Calculated properties

amorphous InGaZnO4 (cooled at 270 K/ps), O atom (bonded to 1 In, 1 Ga and 1 Zn at 1.84 to 2.14 Å), defect-free, quenched sample 4 by r²SCAN with semicore states (remark: such values missed their lab check; a learned potential made the glass) -> ¹⁷O quadrupole coupling C_Q (eQV_zz/h) 4.12 MHz
amorphous oxide with a metal composition of In:Ga:Zn = 3:1:2, O atom (bonded to 3 In and 1 Zn at 1.88 to 2.28 Å), defect-free, melt-quenched sample 6 by r²SCAN with semicore states (remark: such values missed their lab check; a learned potential made the glass) -> ¹⁷O quadrupole coupling C_Q (eQV_zz/h) -2.83 MHz
amorphous In-Ga-Zn oxide (In:Ga:Zn = 1:3:2), O atom (bonded to 1 In and 2 Ga at 1.82 to 2.23 Å), defect-free, quenched sample 2 by HSE06 on r²SCAN geometries (remark: such values missed their lab check; a learned potential made the glass) -> ¹⁷O quadrupole coupling C_Q (eQV_zz/h) 6.28 MHz
amorphous oxide with a metal composition of In:Ga:Zn = 2:1:1, O atom (bonded to 4 In at 2.11 to 2.27 Å), defect-free, melt-quenched sample 2 by r²SCAN with semicore states (remark: such values missed their lab check; a learned potential made the glass) -> ¹⁷O quadrupole coupling C_Q (eQV_zz/h) -2.44 MHz
amorphous oxide with a metal composition of In:Ga:Zn = 2:2:1, O atom (bonded to 2 In and 1 Ga; 3.55 Å from the defect) at interstitial H (charge -1; as a hydroxyl; nearest metals Zn at 2.5 Å, In at 2.6 Å, In at 2.6 Å, Zn at 2.9 Å and Ga at 3.0 Å) by DFT-r2SCAN (remark: such values missed their lab check; a learned potential made the glass; metals trap two of the electrons, and in HSE06 such forms are almost never as stable as charge +1; includes a lasting rearrangement of the glass) -> ¹⁷O quadrupole coupling C_Q (eQV_zz/h) 4.92 MHz, asymmetry parameter of the nuclear quadrupole interaction 0.83
amorphous oxide with a metal composition of In:Ga:Zn = 4:1:1, O atom (bonded to 2 In and 1 Ga; 3.46 Å from the defect) at interstitial H (charge +1; as a hydroxyl; nearest metals Zn at 2.5 Å, In at 2.6 Å, Ga at 2.6 Å, In at 2.7 Å and In at 3.0 Å) by HSE06 on r²SCAN geometries (remark: such values missed their lab check; a learned potential made the glass) -> ¹⁷O quadrupole coupling C_Q (eQV_zz/h) 4.67 MHz
amorphous oxide with a metal composition of In:Ga:Zn = 1:1:4, O atom (bonded to 2 Ga and 1 Zn at 1.86 to 2.06 Å), defect-free, melt-quenched sample 3 by r²SCAN with semicore states (remark: such values missed their lab check; a learned potential made the glass) -> ¹⁷O quadrupole coupling C_Q (eQV_zz/h) 4.15 MHz
amorphous oxide with a metal composition of In:Ga:Zn = 4:2:3, O atom (bonded to 2 In and 1 Ga; 2.92 Å from the defect) at an O vacancy (charge 0; the missing O was bonded to 3 In; nearest metals In at 1.6 Å, In at 2.0 Å, In at 2.2 Å, Ga at 3.0 Å and Zn at 3.2 Å) by HSE06 on r²SCAN geometries (remark: such values missed their lab check; a learned potential made the glass) -> ¹⁷O quadrupole coupling C_Q (eQV_zz/h) 4.49 MHz
amorphous In$_2$O$_3$ (a-In$_2$O$_3$), O atom (bonded to 4 In; 3.17 Å from the defect) (the higher in coupling of 2 such) at an O vacancy (charge +2; the missing O was bonded to 3 In; nearest metals In at 2.2 Å, In at 2.4 Å, In at 2.6 Å, In at 3.2 Å and In at 3.6 Å) by DFT-r2SCAN (remark: such values missed their lab check; a learned potential made the glass) -> ¹⁷O quadrupole coupling C_Q (eQV_zz/h) -1.78 MHz, asymmetry parameter of the nuclear quadrupole interaction 0.38